First-principles data

The neutral V_Ag defect (site 1 of 2) in Ag3Au12Cr in P4/mmm, tetragonal (32-atom cell) was studied in GGA-PBEsol, where its average outward relaxation of the first-neighbor shell around the defect equals -0.045 angstrom and its maximum host-atom displacement Δr_max equals 0.070 angstrom.
Within r2SCAN+D3(BJ), the (010) surface of ordered Sn0.25Ge0.75 in Imm2, orthorhombic (13.7 Å film, hydrogen-capped) is found to have an electronic DOS in a window of about ±0.2 eV centered on the Fermi energy of 0.021 states/eV per atom.